{"formula": "orthorhombic Al1 Ca1 Gd2 Mg1 N1 O11 Si3", "sg": "#22", "case": "site: Gd5", "xc": "r2SCAN+U ΔSCF, scaled to measurement", "estimated energy of Ce³⁺'s lowest 4f-5d absorption [eV]": 1.90}
{"formula": "monoclinic Ba2 Ca3 N6 Si2", "sg": "#15", "xc": "r2SCAN+U ΔSCF, scaled to measurement", "estimated energy of Ce³⁺'s lowest 4f-5d absorption [eV]": 1.66}